{"compound": "L12 Co3Cr", "space_group": "Pm-3m, #221", "method": "GGA-PBEsol", "remark": "doubtful", "C44 [GPa]": 219.1, "largest atomic spin magnetic moment [μB]": 1.177, "isotropic Poisson ratio (VRH)": 0.169}